{"formula": "(1̄11)-oriented monoclinic ZrO₂ after surface hydroxylation (4.5 × 10¹⁴ OH/cm² in bridging sites)", "case": "Zr atom (in C5H6OZr; bonded to O and 5 C, and to 3 O of the surface) of the adsorbed product of the step (O)2Zr(C5H5)(NMe2)* + H2O → (O)2Zr(C5H5)(OH)* + HNMe2 (earlier: ZrCp(NMe2)3 binds at O-H and loses NMe2 as HNMe2, then the grafted group loses NMe2 as HNMe2 to another O-H), coverage 0.75 per nm²", "xc": "r²SCAN ΔSCF on r²SCAN+rVV10 geometries", "remark": "its lab check passed, but had no case like this; the product may have lower forms; less sure for a transition metal in a compound", "Zr 3d5/2 binding energy shift relative to the substrate peak [eV]": -0.25, "initial-state contribution to the substrate-referenced zirconium 3d5/2 binding-energy shift [eV]": -0.27, "final-state component of the Zr 3d5/2 CLS (referenced to the substrate line) [eV]": 0.02}